Simulation summary

With hybrid DFT (HSE06), we obtain for interstitial H near the interface of nitrided SiO2 on the polar faces of 4H-SiC (3.5 Å into the amorphous SiO2 from interface 1, the Si face, (0001), of 4H-SiC against nitrided SiO2, bonded to 1 O at charge +1, bonded to 1 Si at charge -1) (remark: one site in one model; a metastable level; this method missed its lab check; includes rebonding) an offset ΔQ of the potential energy minima in the configuration coordinate diagram, 0/-1 of 5.3 amu^½ Å. With transition-state theory on HSE06-D3(BJ)//r²SCAN+rVV10 with a ωB97M-V cluster correction, we obtain for the etch step (*Si)3Si• + HCl(g) → (*Si)3SiCl + H(g) (the dangling bond taking Cl from HCl) on Si(111), with one F on each top Si atom (1.15 nm² cell) (remark: r2SCAN+rVV10 missed its lab check on barriers; semilocal DFT tends to lower or remove radicals' barriers) a log10 of the pseudo-first-order rate constant in s⁻¹ per free site, from the gas at 1 Torr and 25 °C of -8.5, a log10 of the pseudo-first-order rate constant in s⁻¹ per free site, from the gas at 1 Torr and 250 °C of -3.1, a log10 of the pseudo-first-order rate constant in s⁻¹ per free site, from the gas at 1 Torr and 600 °C of 0.0, a log10 of the kinetic constant in s⁻¹ for the adsorbed molecule passing over the barrier at 25 °C of -3.2 and a log10 of the kinetic constant in s⁻¹ for the adsorbed molecule passing over the barrier at 250 °C of 3.6. With DFT (r2SCAN), we obtain for a $\mathrm{N_{i}}$ center in hcp Ti (in the lowest form on its migration path) (remark: the same calculation in PBEsol missed its lab check) a relaxation volume ΔV$_{rel}$ of 4.5 Å3. With r²SCAN+rVV10, we obtain for the reaction O-SiH3* + O3 → O-SiH2(OOOH)* (oxidant's insertion; following O-H* + SiH3(NiPr2) → O-SiH3* + HNiPr2; the grafted Si is bonded to one O of the surface) on α-cristobalite SiO2(101) with 4.9 single silanols per nm² (1.63 nm² cell) a TS distance between the Si and O atoms that become bonded of 3.88 Å, a TS distance between the H and O atoms that become bonded of 1.35 Å, a d(Si–H) at the TS (bond cleaved) of 1.65 Å and a lower bound on the imaginary frequency of the transition state of 845 1/cm. With DFT (r2SCAN), we obtain for an N vacancy near the interface of Si3N4 on the polar faces of GaN (3.7 Å into the amorphous Si3N4 from interface 1, the Ga face, (0001), of GaN against Si3N4, at a site bonded to 3 Si) (remark: one site in one model; a metastable level in HSE06; the defect moves or rebonds away from this site; includes a wider rearrangement of the stack; not converged with the cell's size; the same calculation in HSE06 missed its lab check) a trap energy E$_{T}$ − E$_{V}$ for the +1/0 transition, with respect to the GaN valence band of 1.93 eV and a trap energy E$_{T}$ − E$_{V}$ for the 0/-1 transition, with respect to the GaN valence band of 1.71 eV. With r²SCAN ΔSCF on HSE06 geometries, we obtain for an O atom (bonded to 3 Hf at 1.99 to 2.25 Å; 1.5 Å into the amorphous HfO2 from the interface) in a stack of HfO$_{2}$ film on the Ga-terminated GaAs(001) substrate (remark: atoms' shifts narrowly missed their lab check; one small model of the interface) an E$_{B}$ − ⟨E$_{B}$⟩ for O 1s (average taken inside the amorphous HfO$_{2}$) of -0.77 eV. Calculations on the SiH$_{3}$Cl adsorbate on Mo(321) with r²SCAN+rVV10//rev-vdW-DF2 (remark: the same calculation in rev-vdW-DF2 missed its lab check on binding energies; some starts fell apart, so it may be short-lived) yield a Gibbs free energy change on adsorption (harmonic) at 200 °C and 10 Pa of -1.41 eV, a Gibbs free energy change on adsorption (harmonic) at 300 °C and 10 Pa of -1.16 eV and a Gibbs free energy change on adsorption (harmonic) at 400 °C and 10 Pa of -0.92 eV. Calculations on the reaction N(g) → N(surface) on N-covered Ge(100) at 6.3 N atoms/nm², starting from the clean p(2×2) buckled-dimer surface (1.28 nm² cell) with rev-vdW-DF2//r²SCAN+rVV10 (remark: r2SCAN+rVV10 missed its lab check on metals; a rebuilt layer, which a real surface needn't reach) yield a ΔE$_{r}$ averaged over coverage from 0 to this value of -4.99 eV. With hybrid DFT (HSE06), we obtain for a $\mathrm{V_{N}}$ center in beta-Si$_{3}$N$_{4}$ (on the N site with 3 Si neighbours at a mean 1.74 Å, net spin 1 μB at charge -2 and 0 μB at charge -3) (remark: such barriers missed their lab check, and real ones can be far lower) a classical electron-capture energy barrier from the crossing of the configuration-coordinate curves, initial charge -2 of 0.09 eV and an electron capture barrier from Marcus theory (initial charge state -2) of 0.09 eV. Calculations on a slab model of the monoclinic HfO$_{2}$ (-111) surface (P21/c, free-standing, 10 cation layers) (bare) with r²SCAN+rVV10 (remark: not checked against measurements) yield a cation-plane spacing d(1–2), numbered from the outermost plane, mean of top and bottom of 3.151 Å, a cation-plane spacing d(2–3), numbered from the outermost plane, mean of top and bottom of 3.140 Å, a cation-plane spacing d(3–4), numbered from the outermost plane, mean of top and bottom of 3.139 Å, a cation-plane spacing d(4–5), numbered from the outermost plane, mean of top and bottom of 3.138 Å and a cation-plane spacing d(5–6), numbered from the outermost plane, mean of top and bottom of 3.138 Å. With DFT (r2SCAN), we obtain for In-doped 3C-SiC (F-43m) with 3.12% of the Si sites substituted (1.5×10²¹ cm⁻³) (periodic array of neutral dopants, at the undoped r2SCAN lattice, no spin-orbit coupling) (remark: not checked against measurements; its carriers are neither clearly free nor bound; the valence band edge is ill-defined) a calculated minority-spin in-gap impurity band centroid above the valence band edge of 0.10 eV, a calculated E$_{min}$ − E$_{V}$ for the minority-spin impurity band in the band gap of -0.04 eV, a calculated upper edge of the minority-spin impurity band in the gap, measured from the valence band maximum of 0.25 eV, an occupied fraction of the minority-spin impurity band in the gap of 58 %, an in-gap IB weight on In (minority spin, ↓) of 12 % and a projection of the spin-down (minority) in-gap impurity band onto the atoms adjacent to In of 29 %. With HSE06 on r²SCAN+rVV10 geometries, we obtain for tetragonal (P42/nmc) ZrO2 with Y on 12.5% of the cation sites and compensating vacancies on 3.12% of the O sites, with the dopants clustered on neighbouring sites (stress-free, Zr28Y4O62 cell) (remark: not checked against measurements) a calculated electronic band gap (counting any defect levels) of 5.29 eV. Calculations on the etch step CH3Cl(g) → CH3 (on 1 O) + Cl (on 1 Ti) (CH3Cl breaking its C-Cl bond) on pristine (001) facet of anatase TiO$_{2}$ (1.28 nm² cell) with RPBE//r²SCAN+rVV10 (remark: not checked against measurements) yield a reactant adsorption energy before reaction (negative means binding) of 0.02 eV and a reaction energy with the separated reactants as the zero of energy of -0.73 eV. With CCSD(T)//ωB97X-D3(BJ), we obtain for the gas-phase dissociative ionization e⁻ + SiHBr2 → SiBr2⁺ + H + 2 e⁻ (remark: not checked against measurements) a thermodynamic threshold (T = 0 K) of 11.27 eV. Calculations on gaseous LaCl2(PH3) (name: dichloro(phosphine)lanthanum) with ωB97M-V//ωB97X-D3(BJ) (remark: not checked against measurements) yield an adiabatic IE of 5.28 eV. Calculations on an unsupported 2.94-nm-thick nanosheet with (100) faces, made of Pt [#225] (15 atomic layers) with PBEsol + non-self-consistent spin-orbit coupling yield a DOS at E$_{F}$ of 1.81 states/(eV atom).